compound; symmetry; system; method; remark; valence band maximum below the vacuum level [eV]; measured
Bi3SbO2S4; -; sheet; PBEsol+D3(BJ); doubtful; 5.4; -
β-tin telluride; -; (001) slab, 9.4 Å thick layer; rSCAN; -; 4.1; -
Hg2MgSeTe2; I-4m2; (100) slab, 9.2 Å thick layer; rSCAN; -; 5.6; -
BiSbTe3; R3m; nanosheet, thickness of 2 layers; r2SCAN+rVV10; doubtful; 4.9; -
ordered Ge0.5Si0.5O2; Pmn21; (100) slab, 4.2 Å thick layer; PBE0@PBE; -; 8.9; -
chalcopyrite copper gallium diselenide; I-42d; (110) slab, 10.0 Å thick layer; HSE06+D3(BJ); -; 5.9; -
ordered In0.25Ga0.5Al0.25Sb; P3m1; (11-20) slab, 8.8 Å thick layer; PBEsol; -; 4.9; -
baddeleyite (zirconia); -; (010) slab, 5.2 Å thick layer; r2SCAN+rVV10; -; 4.0; -
ordered K0.6Na0.4Cl; Immm; (010) slab, 6.1 Å thick layer; PBEsol; -; 6.3; -
B1 lithium chloride; -; (110) slab, 19.7 Å thick layer; r2SCAN; -; 7.0; -
PbBr2 (lead bromide); Cmce; nanosheet, thickness of 3 layers; r2SCAN+rVV10; -; 7.2; -
BP; P63/mmc; sheet, 1 layer; MS2; -; 5.2; -
MoO5Sn; P21/m; nanosheet, 1-layer-thick film; HSE06@PBE; -; 9.5; -
HfSiO4 (hafnium silicate); Pmn21; (100) slab, 7.5 Å thick layer; revPBE; -; 5.9; -
SnO2 (tin dioxide); I-42d; (110) slab, 6.2 Å thick layer; HSE06@PBE; -; 9.0; SnO2 (P42/mnm): ionisation energy 8.6 eV
AlAs (aluminum arsenide); -; slab cut parallel to the (110) plane, film thickness ~10 Å; HSE06+D3(BJ); -; 5.8; -